Computed values

PET-OMat-S (machine-learned potential) gives SrTi2GeO6 [P4/mmm] (at 4 GPa) a volume of 11.8 Å³ per atom.
MACE-MPA-0+D3(BJ) (machine-learned potential) predicts that orthorhombic Si2CN4 [No. 41] (biaxially strained by +2.4% in the (001) plane) has an energy relative to the unstrained cell of 19.58 meV/atom and a mean in-plane stress, positive in tension of 9.481 GPa.
WC predicts that Sr2Ti2Sb2OF2 [I4/mmm] has a density of states within about 0.2 eV of the Fermi level of 0.397 states/eV per atom.
DFT (PBE) predicts that trigonal CrMoN2 (chromium molybdenum nitride) [No. 164] (+2.25% strain applied along the [1-100] axis) has a theoretical band gap of 0.00 eV.